Simulation summary

Q: What does GGA-PBE give for a neutral Co vacancy (site 3 of 3) in CoNiAl2 (Imm2) (24-atom cell)?
A: The near-Fermi-level density of states (DOS, window half-width ≈ 0.4 eV) is 0.506 states/eV per atom, the spin polarisation in the vicinity of the Fermi level is 0.35 % and the maximum site-projected spin moment is 0.493 Bohr magnetons.

Q: What does GGA-PBEsol give for TiSnSe4 (Imma)?
A: The near-Fermi-level density of states (DOS, window half-width ≈ 0.4 eV) is 0.372 states/eV per atom.

Q: What does PW91 give for a Hf-for-Zr substitution (11-fold site) in Zr$_6$CuBi$_2$ (P-62m) (doped with 5.56% hafnium)?
A: The near-Fermi-level density of states (DOS, window half-width ≈ 0.4 eV) is 0.819 states/eV per atom.

Q: What does GGA-PBE give for siderite (iron(II) carbonate) (remark: doubtful)?
A: The near-Fermi-level density of states (DOS, window half-width ≈ 0.4 eV) is 0.589 states/eV per atom and the spin polarisation in the vicinity of the Fermi level is -99.96 %.

Task: estimate the r²SCAN result for a neutral N interstitial defect in tetraindium tritelluride (R-3m) (28-atom simulation cell).
Answer: near-Fermi-level density of states (DOS, window half-width ≈ 0.4 eV) 0.381 states/eV per atom

Q: What does GGA-PBE give for L10 NiPd?
A: The near-Fermi-level density of states (DOS, window half-width ≈ 0.4 eV) is 1.518 states/eV per atom, the spin polarisation in the vicinity of the Fermi level is -65.55 % and the maximum site-projected spin moment is 0.816 Bohr magnetons.

Q: What does vdW-DF-C09 give for PbSiSn$_2$ (Cm)?
A: The near-Fermi-level density of states (DOS, window half-width ≈ 0.4 eV) is 0.137 states/eV per atom and the mixing enthalpy with respect to Cm SiSn and Cm PbSn is 54.62 meV atom⁻¹.

Task: estimate the GGA-PBE result for NbWO$_4$ (F222).
Answer: near-Fermi-level density of states (DOS, window half-width ≈ 0.4 eV) 0.239 states/eV per atom

Q: What does GGA-PBEsol give for neutral C on the N site (next to 5 Hf and 1 Ti) in Hf$_3$TiC$_2$N$_2$ (P4mm) (32-atom simulation cell)?
A: The near-Fermi-level density of states (DOS, window half-width ≈ 0.4 eV) is 0.232 states/eV per atom.

Q: What does TPSS give for IrPdGe (P4/nmm)?
A: The near-Fermi-level density of states (DOS, window half-width ≈ 0.4 eV) is 0.632 states/eV per atom.

Q: What does GGA-PBEsol give for TiTa$_2$Al$_9$ (Fmmm)?
A: The near-Fermi-level density of states (DOS, window half-width ≈ 0.4 eV) is 0.269 states/eV per atom.

Q: What does PBE+D3(BJ) give for a Cl-for-Se substitution (site 1 of 3) in SnPtSSe$_3$ (P3m1) (1 in every 12 substituted) (remark: doubtful)?
A: The near-Fermi-level density of states (DOS, window half-width ≈ 0.4 eV) is 0.223 states/eV per atom.

Q: What does r²SCAN give for Cd substituting for Al in NiAl2 (P-3m1) (12.5% Cd)?
A: The near-Fermi-level density of states (DOS, window half-width ≈ 0.4 eV) is 0.420 states/eV per atom.

Q: What does optB88-vdW give for an As-for-Se substitution (site 2 of 3) in Pd$_2$Se$_3$S (Pc) (doped with 8.33% arsenic)?
A: The near-Fermi-level density of states (DOS, window half-width ≈ 0.4 eV) is 0.543 states/eV per atom.

Task: estimate the r²SCAN result for a Cd-for-Pt substitution in PtAsCu$_6$ (Fm-3m) (1 in every 4 substituted).
Answer: near-Fermi-level density of states (DOS, window half-width ≈ 0.4 eV) 0.355 states/eV per atom

Q: What does DFT-LDA give for MoVS4 (P-6m2)?
A: The near-Fermi-level density of states (DOS, window half-width ≈ 0.4 eV) is 0.402 states/eV per atom and the maximum site-projected spin moment is 0.000 Bohr magnetons.